Q: What does r²SCAN+rVV10 give for a free-standing (111) film of 3 cation layers cut from polar orthorhombic (Pca21) Hf0.5Zr0.5O2 (polar axis c, Hf and Zr in alternate planes, in-plane lattice relaxed, with areas as cut, bare) (remark: not checked against measurements; includes the effect of the field from its faces' net charge)?
A: The energy gained by relaxing the in-plane lattice is 34.9 meV per cation.